DFT results

| compound | symmetry | case | method | remark | result |
|---|---|---|---|---|---|
| La6MnGe2S14 | P3 | neutral Ge vacancy, site 1b at 1/3 2/3 0.58, Ge-rich | r2SCAN | - | unrelaxed formation energy E_f 6.00 eV; ΔM_tot 0.0 Bohr magnetons |
| monoclinic Rb2Mo2O5(C2O4)2·2H2O | #14 | - | r2SCAN+U+rVV10 | - | formation energy per atom -1.55 eV/atom |
| SnIrS | P21/c | (100) surface, ending in S over Ir | r2SCAN | - | theoretical electronic band gap of the surface 0.19 eV |
| Si2N2O | Cmc21 | P on Si's site next to P on Si's site | r2SCAN | some electrons of P_Si–P_Si(-4) may be the host's own; P_Si–P_Si(-4) may not be converged; some electrons of P_Si(-3) may be the host's own | binding energy ((P_{Si}-P_{Si})^{4-} formed from P_{Si}^{3-} + P_{Si}^{-}, > 0 is attractive) -0.35 eV |
| monoclinic Sr2Bi2O2Se3 | #12 | point defect V_{Sr}^{0}, strontium-rich environment | r2SCAN | - | energy of formation 6.94 eV |
| MgHg2Te3 | Cmc21 | (110) surface, ending in Hg2Te2 over MgHgTe2 and, on the other side, ending in MgHgTe2 over MgHgTe2 | r2SCAN+rVV10 | - | average surface energy 0.27 J m-2; tensile surface stress averaged over both faces and all in-plane directions 0.3 N/m |
| orthorhombic La3InTe6 | #36 | (111) face, terminated by La over Te, from the bulk band edges | r2SCAN+rVV10 | - | conduction band minimum below the vacuum level 3.94 eV |
| orthorhombic barium digermanate | #64 | (001) face, terminated by Ba over 2 O, from the bulk band edges | r2SCAN | - | conduction band minimum below the vacuum level 2.21 eV |
| AgGaS2 | Pna21 | Ag on Ga's site | HSE06 | further charges may be stable | (-/0) level relative to the valence band maximum 0.63 eV; (-/0) level's depth below the conduction band minimum 1.76 eV; (2-/-) level relative to the valence band maximum 1.29 eV; (2-/-) level's depth below the conduction band minimum 1.10 eV |
| tetragonal Ag2InGaTe4 | #82 | (001) face, terminated by half a layer of AgGa over 2 Te | r2SCAN+rVV10 | - | average surface energy 0.61 J m-2; tensile surface stress averaged over both faces and all in-plane directions 0.5 N/m |
| tetragonal UCu2Ge2 | #139 | (103) face, terminated by Cu over Ge | r2SCAN | - | sphere-integrated magnetic moment of the topmost uranium atoms 2.46 Bohr magnetons |
| orthorhombic Ca3In2As4 | #58 | point defect As_{i}, at the chemical potential limit most favorable to the defect | r2SCAN+rVV10 with HSE06 band edges | further charges may be stable | formation energy at the VBM for charge state +1 1.70 eV; formation energy at the VBM for charge state 0 2.10 eV; formation energy at the VBM for charge state -1 2.36 eV |
| cubic gadolinium hexaboride | #221 | (100) face, terminated by half a layer of Gd over B | r2SCAN | - | direction-averaged surface stress (tensile positive) 0.9 N/m |
| Ba2AlSn2 | C2/m | neutral Al vacancy, Al-rich | r2SCAN | ends as Sn on Al's site beside a vacancy of Sn | energy of formation 0.48 eV |
| tetragonal Zr2Ag | #139 | (101) face, terminated by Ag over Zr and, on the other side, terminated by Zr over Zr | r2SCAN | - | average surface energy 1.86 J m-2; tensile surface stress averaged over both faces and all in-plane directions 2.0 N/m |
| HfCuSi | Pnma | (100) surface, ending in Hf over Hf and, on the other side, ending in Cu over Si | r2SCAN | - | average surface energy 2.26 J m-2; tensile surface stress averaged over both faces and all in-plane directions 1.7 N/m |